Calculated properties

GGA-PBE run on monoclinic Zn2GeSiN4 (space group Pc) finished: calculated bandgap energy = 2.42 eV
RPBE+D3 run on hexagonal InGaS2 (space group P6_3mc), two-dimensional (2D) nanosheet, 1 layer finished: calculated bandgap energy = 2.02 eV
GGA-PBE run on orthorhombic HfZr3O8 (space group Pmm2), vanadium on the Zr site (site 2 of 2), 1 in 12 finished: substitution energy E_sub = 3.71 eV
r²SCAN run on Zr3TiS8, two-dimensional (2D) nanosheet finished: ionization potential (IP) = 6.65 eV
GGA-PBE run on Si2GeP3, sheet finished: alloy formation energy referenced to the corresponding GeP and SiP sheets = 8.318 meV/atom
SevenNet-l3i5 (machine-learned potential) run on rhombohedral Al3V3N8 (space group R3) finished: single-crystal elastic constant C44 = 34.67 GPa
GGA-PBE run on sinoite (disilicon dinitride oxide), (010) slab, 11.0 Å film finished: calculated bandgap energy = 3.26 eV
GGA-PBE run on GeSe, neutral Se vacancy in a sheet, 36-atom cell (remark: doubtful) finished: ionization potential (IP) = 4.41 eV
rSCAN run on monoclinic Ti2SiGe (space group C2/m) finished: DOS within ~0.4 eV of EF = 0.571 states/eV per atom
GGA-PBE run on germanium(II) iodide, neutral I-on-Ge antisite defect (I(Ge)) in a sheet, 36-atom cell finished: ionization potential (IP) = 5.70 eV
PET-MAD-S 1.6 (machine-learned potential) run on Sc4AlInN6 (space group Pmmn) finished: V/N = 11.1 Å³ per atom
MACE-MPA-0 (machine-learned potential) run on Si6C4SnGe (space group P1) finished: Hill shear modulus = 56.36 GPa, aggregate Young's modulus Y (VRH) = 147.7 GPa, max. Γ phonon freq. (computed cell) = 635.2 1/cm, isotropic Poisson ratio (VRH) = 0.311, polycrystalline longitudinal sound velocity = 7.144 km s⁻¹, transverse wave speed cT in a polycrystalline solid = 3.744 km s⁻¹